First-principles data

Formula & System & Method & Remark & per-cell infrared absorption intensity for light polarized normal to the surface [km/mol] \\
\hline
alpha-cristobalite SiO2 (101) surface carrying 4.9 × 10¹⁴ single silanols/cm² & band of the bend of OH bonded to Hf and Si (one mode per cell) at the reacting site after the step O-H* + Hf(OEt)4 → O-Hf(OEt)3* + EtOH, cell area 1.6 nm² & PBEsol & not checked against measurements; the product may have lower forms & 87 \\